Computed values

MgGaInO4 (space group No. 74) was studied in r²SCAN+D4 (remark: without LO-TO splitting), where its highest-frequency Γ mode without LO–TO splitting equals 653 cm-1. Cu2PtPd5 (space group No. 139) was studied in DFT (PBEsol), where its mean atomic volume equals 13.9 A^3/atom. Within DFT (PBEsol), RhRuMgSi (space group No. 216) is found to have an elastic modulus C44 of 92.44 GPa, a Drude plasma energy ħω_p averaged over directions of 6.120 eV, a direction-averaged ρλ of 10.85 10⁻¹⁶ Ω m², a Poisson's ratio νH in the Hill approximation of 0.286, an isotropic aggregate VP of 6.509 km s⁻¹ and a S-wave velocity of the polycrystalline material of 3.566 km s⁻¹. NiSr2O2F2 (space group No. 139) was studied in hybrid DFT (HSE06) (remark: doubtful: it includes the strain energy of another functional's geometry), where its formation enthalpy equals -2.87 eV atom⁻¹.